Calculated properties

W₅Mo₃ (space group Pmm2, orthorhombic), neutral tungsten-site vacancy (V_{W}) (site 1 of 5), 32-atom cell; optB88-vdW; density of states within about 0.4 eV of the Fermi energy: 0.572 states/eV per atom
Nb₂S (space group C2/m, monoclinic), selenium incorporated on the sulfur sublattice (Se_{S}) (site 1 of 2), 1 in 12; r2SCAN+SOC; density of states within about 0.4 eV of the Fermi energy: 0.539 states/eV per atom
MAX-phase Ti₂GaC, tantalum incorporated on the titanium sublattice (Ta_{Ti}), 1 in 16; DFT (PBEsol); density of states within about 0.4 eV of the Fermi energy: 0.369 states/eV per atom
In₂BSb₃ (space group I4̄m2, tetragonal); DFT (PBEsol); density of states within about 0.4 eV of the Fermi energy: 0.177 states/eV per atom